Simulation summary

According to r2SCAN+rVV10, a freestanding Hf₀.₅Zr₀.₅O₂ membrane with (011) faces and 8 cation layers, derived from the polar oIII polymorph (Pca2_1) (P ∥ c, alternating Hf/Zr planes, ε_biaxial = -3%, clean) (remark: not checked against measurements; it may have no barrier to the lower form; only metastable) has an effective co-ordination number of cation layer 7, counting inwards from the face with positive bound polarisation charge of 6.4 and an effective co-ordination number of cation layer 8, counting inwards from the face with positive bound polarisation charge of 5.2.